Calculated properties

| Formula | Space group | Case | Method | Remark | Result |
|---|---|---|---|---|---|
| Si(100)-(2×1), with one H on each dimer atom | - | gain peak (mostly the antisymmetric C-H stretch of CH3 bonded to O) in the infrared difference spectrum (after less before, reacting groups only, field normal to the surface, 20 cm-1 line width) of the step Si-H* + Hf(MeCp)2Me(OMe) → Si-Hf(MeCp)2(OMe)* + CH4, 1.2 nm² cell | r2SCAN+rVV10 | not checked against measurements; the product may have lower forms | IR band strength gained per cell, quoted for a single line with the same peak height 9.6 km/mol |
| monoclinic hafnia | - | W-Sr pair (W<sub>Hf</sub>–Sr<sub>Hf</sub>), charge -1, spin 1/2, about C1 symmetry, nucleus: O with 1 W at 1.91 Å, 1 Hf at 2.07 Å and 1 Sr at 2.46 Å, 1.91 Å from the atom with the most spin | HSE | - | smallest-magnitude principal value of the ¹⁷O hyperfine tensor 9.84 MHz; oxygen-17 hyperfine interaction tensor eigenvalue with the middle absolute value 12.5 MHz; ¹⁷O principal hyperfine coupling constant (largest in magnitude) -21.5 MHz; core-polarization contribution to the ¹⁷O isotropic hyperfine coupling constant 6.15 MHz |
| inward diffusion of N at the Sc-terminated ScSi(010) surface | - | axes c < a < b, 1.7 N atoms/nm², from its most stable site on the surface to that up to 2.15 Å deep | r2SCAN+rVV10 + harmonic transition-state theory on rescaled rev-vdW-DF2 geometries and vibrations | not checked against measurements; run without spin, though it may be magnetic | common logarithm of the first-order rate constant (s⁻¹) at 200 °C -5.0; common logarithm of the first-order rate constant (s⁻¹) at 300 °C -1.9; common logarithm of the first-order rate constant (s⁻¹) at 400 °C 0.3 |
| reaction Ru(Me-amd)2(CO)2* → Ru(Me-amd)2(CO)* + CO* on Ru(0001) precovered with 3.8 NH per nm² | - | 1.59 nm² cell, Me-amd: N,N'-dimethylacetamidinate | harmonic transition-state theory on rev-vdW-DF2 | this method missed its lab check on clean surfaces' barriers; may be too fast, as any rise to the separated fragments isn't counted | log10 k<sub>f</sub>(200 °C) in s⁻¹ 9.8; log10 k<sub>f</sub>(300 °C) in s⁻¹ 10.5; log10 k<sub>f</sub>(400 °C) in s⁻¹ 10.9; decadic logarithm of the reactive sticking coefficient at 300 °C in the absence of blocking by the layer 0.0 |
| perovskite SrZrO<sub>3</sub> with 1 Ga and 1 Ta both substituting for Zr per 8 formula units | - | lowest arrangement found, stress-free, space group P-1 | HSE06 on r2SCAN+rVV10 geometries | not checked against measurements | calculated electronic band gap 4.87 eV |
| Al<sub>3</sub>Hf | #139 | freestanding 0.23-nm-thick (112)-oriented thin film, D022 structure, 1 atomic layer | PBEsol on rescaled r2SCAN geometries | not checked against measurements; the relaxation wasn't fully converged | energy ΔE above the bulk crystalline phase (T = 0 K) 1.583 eV/atom; surface excess energy based on nominal area at 0 K 1.76 J m⁻² |
| polar orthorhombic (Pca21) Hf0.25Zr0.75O2 with La on 12.5% of the cation sites and compensating vacancies on 3.12% of the O sites | - | stress-free, one quasi-random Zr21Hf7La4O62 cell | GGA-PBEsol | the polar phase is strongly distorted | mean static dielectric constant at fixed strain 30.1; ε<sub>11</sub>^S (static, a = long axis) 25.0; clamped static relative permittivity along b 31.6; static relative permittivity ε<sub>r</sub> along the polar c-axis at constant strain 33.7 |
| the reaction CH3N(C)CH2CNC* → CH3N(C)CHCNC* + H* on Co(0001) | - | - | rev-vdW-DF2 | not checked against measurements | Δ<sub>r</sub>E for separately adsorbed species -0.19 eV |
| MgF<sub>2</sub>(110) surface | - | ligand transfer F* + SiHCl(CH3)2 → H* + SiFCl(CH3)2, which hands H to a top Mg atom (originally bonded to 5 F), 1.58 nm² cell | ωB97M-V//r2SCAN+rVV10 | not checked against measurements; the ligand ends on another atom | ΔE<sub>rxn</sub> (separated reactants → separated products) 0.92 eV; product desorption energy 0.38 eV |
| CuAu-I ordered InGaAs2 | P-4m2 | Os on Ga's site, In and Ga in alternate (001) planes (the real alloy is mostly random), charge +1, atom: As with 1 Os at 2.37 Å, 1 Ga at 2.54 Å and 2 In at 2.67 Å, 2.4 Å from the defect | HSE06 ΔSCF on r2SCAN geometries | such values missed their lab check; one k-point can split like atoms by about 0.3 eV | As 3d core-level shift relative to the perfect crystal 0.38 eV |
| PtAl<sub>2</sub> (platinum dialuminide) | #225 | free-standing wire, 0.76 nm across and running along [110],, 11 atoms per repeat, as Al7Pt4, 300 K, current along the wire | r²SCAN | not checked against measurements; magnetic here, unlike the bulk, perhaps spuriously; another spin state competes | conductance in the ballistic limit 3.00 G₀; Sharvin conductance per unit cross section G<sub>Sh</sub>/A 0.516 ×10¹⁵ S/m²; ballistic conductance per unit area relative to bulk 0.579; (σ/τ)/(σ/τ)_bulk at equal constant τ 0.299; majority-spin fraction of the ballistic conductance 65 % |
| rutile SnO2 | P42/mnm | F on O's site next to Zn on Sn's site, charge 0, spin 1/2, about Cs symmetry, nucleus: O with 2 Sn at 2.14 to 2.16 Å and 1 Zn at 2.30 Å, with the most spin | PBEsol on HSE06 geometries | - | ¹⁷O Fermi contact term -20.0 MHz; anisotropic ¹⁷O hyperfine coupling constant b (A∥ = a + 2b) -76.9 MHz; ¹⁷O NQCC -5.03 MHz; net spin within the atom's Voronoi cell 0.541 electrons |
| amorphous ternary oxide containing indium and zinc in a mole ratio of 1 to 2 | - | O atom (bonded to 4 In at 2.06 to 2.25 Å), defect-free, quenched sample 6 | HSE06 on r2SCAN geometries | such values missed their lab check; a learned potential made the glass | oxygen-17 quadrupolar coupling C_Q -3.00 MHz |
| a-In–Ga–Zn–O with cation ratio In:Ga:Zn = 5:1:6 | - | O atom (bonded to 3 In and 1 Ga at 2.09 to 2.23 Å), defect-free, quenched sample 6 | HSE06 on r2SCAN geometries | such values missed their lab check; a learned potential made the glass | oxygen-17 quadrupolar coupling C_Q -2.14 MHz |
| the aqueous cleavage of the Y-O bond of Y(OH)2(H2O)-OSi(OH)3 (a cluster model of a silicate of Y) by HF | - | 3 further explicit waters, etchant at 1 mol/L, a path on which the metal first binds the new group | ωB97M-V/SMD//B3LYP-D4 | this method missed its lab check; the metal has fewer neighbors than in many solids, so may react far more easily than its film; the metal may hold too few waters; ωB97M-V's barriers on metals are below measured ones; forms with a further bridge, which can be much lower, were left out | gas-phase electronic component of the free-energy barrier at 25 °C 28.4 kJ mol⁻¹; implicit-solvent correction to the activation free energy at 25 °C 7.8 kJ mol⁻¹; zero-point vibrational energy (ZPVE) contribution to the Gibbs energy of activation at 25 °C -3.4 kJ mol⁻¹; thermal enthalpy correction to ΔG‡ (excluding ZPE) at 25 °C -3.2 kJ mol⁻¹; entropic component of the activation free energy (−TΔS, 25 °C) 6.5 kJ mol⁻¹ |
| the aqueous cleavage of the Si-O bond of Si(OSiH3)F2-OSiH3 (a cluster model of SiO2) by water (helped by H3PO4) | - | 3 further explicit waters, etchant at 1 mol/L, associative path | ωB97M-V/C-PCM//B3LYP-D4 | this method missed its lab check | free energy of the Si–O bond-breaking transition state TS4 relative to the isolated reactants at 25 °C 59.0 kJ mol⁻¹ |
| zinc-blende boron nitride | - | H-C pair (H<sub>i</sub>–C<sub>N</sub>), charge 0, Cs symmetry, atom: the defect's H, with 1 C and 2 B as neighbours | r²SCAN | - | maximum eigenvalue of the atom's 3×3 on-site Hessian block (all other atoms frozen) 36.0 eV/Å²; second-largest eigenvalue of the single-atom Hessian (all other atoms frozen) 9.72 eV/Å²; on-site force constant along the softest direction (all other atoms fixed) 0.80 eV/Å²; harmonic zero-point energy difference (H minus D) 89 meV |
| AlHCl<sub>2</sub> adsorbate on the Al/Ru-terminated RuAl(110) facet | - | - | detailed balance with unit sticking on optB88-vdW//rev-vdW-DF2 | the same calculation in rev-vdW-DF2 missed its lab check on binding energies; some starts fell apart, so it may be short-lived | log10 of the desorption rate constant in s⁻¹ at 200 °C -12.8; log10 of the desorption rate constant in s⁻¹ at 300 °C -7.7; log10 of the desorption rate constant in s⁻¹ at 400 °C -4.1 |
| glassy La<sub>2</sub>Si<sub>2</sub>O<sub>7</sub> | - | reaction Si-O + H2 → Si-H + H-O of one molecule with one Si-O bond, at one 1.61 Å bond picked as typical, with the attacked Si bonded to 4 O, and the leaving O to 1 Si and 2 La at angles of 100° and 143° to the bond | transition-state theory on r2SCAN+rVV10 | not checked against measurements; a learned potential made the glass; may be several orders of magnitude too high; the search is unsure in glasses with a metal; the attacked bond doesn't fully break; no tunnelling or back reaction | log10 per-bond rate (s⁻¹, equilibrated with 1 bar of gas, 25 °C) -35.7 |
| InGaZnO<sub>4</sub> (amorphous, low density, 5.53 g/cm³) | - | O atom (neighbours Ga at 1.81 Å (which has 4 O), Ga at 1.88 Å (4 O), In at 2.18 Å (4 O); 3.3 Å from the defect) at an O vacancy with one H 2.4 Å away (charge 0; as H on metal; the missing O was bonded to 2 In and 1 Zn; the metals nearest to the vacant site are In at 1.9 Å, In at 2.3 Å, Zn at 2.4 Å, In at 3.2 Å and Zn at 3.3 Å) | r²SCAN | a learned potential made the glass; this form is never the stable one in HSE06 | s-orbital spin population in the atom's PAW sphere 0.006 electrons; p component of the local spin magnetization in the PAW sphere 0.033 electrons |
| GaAs (gallium(III) arsenide) | #216 | Sb_As at the Ga core of the perfect 60° dislocation, Burgers vector 1/2⟨110⟩, line along ⟨110⟩, glide plane (111), core structure: glide set, with a 5/7 ring and a single period, one defect per 16.0 Å of line | r²SCAN | this method missed its lab check in Si | segregation energy to the dislocation for charge state 0, sign chosen so that positive means attraction 0.56 eV |
| amorphous ternary oxide containing indium and gallium in a mole ratio of 1 to 5 | - | Ga atom (with a share of the trapped electrons; neighbours O at 1.80, 1.92 and 2.10 Å; nearest metal Ga at 2.45 Å; 1.82 Å from the defect) at an O vacancy holding one H (charge -1; as H on metal; the missing O was bonded to 1 In and 2 Ga; nearest metals Ga at 1.3 Å, Ga at 1.8 Å, In at 2.4 Å, Ga at 3.1 Å and Ga at 3.6 Å) | r²SCAN | such values missed their lab check; a learned potential made the glass; the structure isn't a minimum in HSE06; it may ionize in a larger cell; metals trap two of the electrons, and in HSE06 such forms are almost never as stable as charge +1 | ⁷¹Ga C_Q -41.8 MHz; asymmetry parameter η of the electric field gradient tensor 0.63 |
| Pd_Mo substitutional defect in amorphous Mo<sub>2</sub>C | - | mean over sites | RPBE on r2SCAN geometries | not checked against measurements; a learned potential made the glass; sites were chosen for an easy hop of the host's atom | solute–vacancy binding energy for an adjacent Mo vacancy (positive = attraction) 0.43 eV |
| gas-phase abstraction Ir(EtCp)(CO)2 + Cl → Ir(cyclo[C(CH2CH2)CHCHCHCH])(CO)2 + HCl | - | - | ωB97X-D3(BJ) | - | length of the reacting C–H bond in the first reactant 1.10 angstrom; first-reactant Mayer bond order for the C–H bond that undergoes reaction 0.97; q(Ir) (Hirshfeld, reactant 1) 0.04 e; q(C) at the reaction center of reactant 1 (Hirshfeld) -0.12 e |
| gaseous AlCl(OSiMe3) | - | name: chloro(trimethylsiloxo)aluminium | binary-encounter-Bethe (BEB) theory on G0W0 levels//ωB97X-D3(BJ) | not checked against measurements | total electron-impact ionization cross section Q<sub>ion</sub>(70 eV) 20.9 Å²; total electron-impact ionization cross section Q<sub>ion</sub>(100 eV) 20.0 Å²; total electron-impact ionization cross section Q<sub>ion</sub>(200 eV) 15.5 Å²; total electron-impact ionization cross section Q<sub>ion</sub>(500 eV) 8.92 Å²; total electron-impact ionization cross section Q<sub>ion</sub>(1000 eV) 5.36 Å² |
| single Sr atom on Te-deficient freestanding monolayer 1H-MoTe<sub>2</sub>, one Te atom removed from the top surface | - | - | rev-vdW-DF2 on r2SCAN+rVV10 geometries | the same calculation in r2SCAN+rVV10 missed its lab check | E<sub>ads</sub> at the most favorable site, referenced to the isolated atom, positive for binding 3.32 eV; E<sub>TS</sub> − E<sub>free</sub> atom for penetration through the sheet 1.33 eV; most favorable site energy, adatom on the perfect sheet as reference -2.39 eV; transition-state energy of through-layer migration, adatom on the pristine layer as reference 2.26 eV |
| zinc-blende boron phosphide | - | Br atom occupying a P lattice site, in the growth that favours it most, with chemical potentials relative to the elements of -1.08 eV for Br and -0.7 eV for P | r2SCAN with HSE06 band edges | not checked against measurements | defect formation energy of the +2 charge state for E<sub>F</sub> at the valence band edge 3.90 eV; defect formation energy of the +1 charge state for E<sub>F</sub> at the valence band edge 4.77 eV; defect formation energy of the 0 charge state for E<sub>F</sub> at the valence band edge 6.26 eV; formation energy with the Fermi level at midgap 5.75 eV |
| Nb_1 on Ti(0001) | - | unreacted with the surface | r2SCAN+rVV10 | this method missed its lab check; the slab's magnetism may be an artefact | −E<sub>ads</sub>, relative to the free atom (positive for stable adsorption) 5.19 eV |
| aqueous cleavage of the Ti-N bond of Ti(NH2)3-NHTi(NH2)3 (a cluster model of a nitrogen-rich nitride of Ti) by HF2⁻ | - | 3 further explicit waters, etchant at 1 mol/L, a path on which the metal first binds the new group | LC-ωPBE-D3(BJ)/SMD//B3LYP-D4 | this method missed its lab check; rough, as its top isn't a saddle; the metal has fewer neighbors than in many solids, so may react far more easily than its film; the metal may hold too few waters; ωB97M-V's barriers on metals are below measured ones; forms with a further bridge, which can be much lower, were left out | log10(k<sub>Eyring</sub>/s⁻¹) per bond at 25 °C with 1 mol/L etchant 4.0 |
| the gas-phase abstraction Ru(CH3)Cp(CO)2 + O → Ru(CH2)Cp(CO)2 + OH | - | - | ωB97M-V//ωB97X-D3(BJ) | - | Eckart κ(T) for the highest transition state at T = 100 °C 1; Eckart κ(T) for the highest transition state at T = 200 °C 1; Eckart κ(T) for the highest transition state at T = 300 °C 1; Eckart κ(T) for the highest transition state at T = 400 °C 1 |
| AlN(0001), with NH2 on three in four of the top Al atoms and NH3 on the rest, after adsorbing 8.0 HCl per nm² | - | 1.00 nm² cell | r2SCAN+rVV10 | from a provisional projection; the polar slab has an unscreened field | mean H-N ICOHP for added H bonded to 1 N -8.37 eV; avg. H-N bond order from ICOBI, added H on 1 N 0.77 |
| α-aluminum oxide | - | Zn-F pair (Zn<sub>Al</sub>–F<sub>O</sub>), charge +1, spin 1/2, about C1 symmetry, nucleus: O with 3 Al at 1.91 to 2.00 Å, with the most spin | r2SCAN on HSE06 geometries | - | ¹⁷O NQCC -8.74 MHz; net spin within the atom's Voronoi cell 0.556 electrons |